DFT results

[r²SCAN+rVV10] KNa2MnS4 (space group I-42m): TN = 27 K, T_ord (mean field) = 36 K, Curie–Weiss temperature = -46 K, spin wave (SW) bandwidth WSW = 11 meV, maximum magnon propagation speed = 6.4 km/s, minimum spin-wave velocity = 5.0 km/s